In2Te2Se (Cc, no. 9) was studied in r²SCAN+rVV10, where its E_form equals -0.49 eV/atom.

Within r2SCAN, BaIn4Sn (P6/mmm, no. 191) is found to have an E_form of -0.33 eV/atom.

Within r2SCAN, K2NbSbO6 (I4/mmm, no. 139) is found to have an E_form of -2.26 eV/atom.

ZnCH2F4 (F-43m, no. 216) was studied in r2SCAN, where its E_form equals -1.57 eV/atom.

NaSbBr2F4 (P42/m) was studied in r2SCAN, where its E_form equals -2.07 eV/atom.

NH4GaF4 (I-4c2, no. 120) was studied in r²SCAN+D4, where its E_form equals -1.78 eV/atom.

Cs3SbSe3 (P213, no. 198) was studied in r²SCAN+rVV10, where its E_form equals -1.16 eV/atom.

Within r2SCAN, Pb2Sn (P-3m1) is found to have an E_form of 0.09 eV/atom.

CaPtAs (P63/mmc, no. 194) was studied in r2SCAN, where its E_form equals -1.13 eV/atom.

LuRu3Si2 (P6/mmm, no. 191) was studied in r2SCAN, where its E_form equals -0.66 eV/atom.

U4PdGa12 (Im-3m, no. 229) was studied in r2SCAN, where its E_form equals -0.48 eV/atom.

Within PBEsol, Na2Li4Br3Cl3 (Cm, no. 8) is found to have an E_form of -1.68 eV/atom.

Within r²SCAN+rVV10, Mo3Tc2 (R-3m, no. 166) is found to have an E_form of 0.05 eV/atom.

Ca4AsCl5 (Cmmm) was studied in r2SCAN, where its E_form equals -2.41 eV/atom.

Within r2SCAN, Y3Th3H8F13 (R3m, no. 160) is found to have an E_form of -2.88 eV/atom.

RhAgH2 (R-3m, no. 166) was studied in r2SCAN, where its E_form equals -0.01 eV/atom.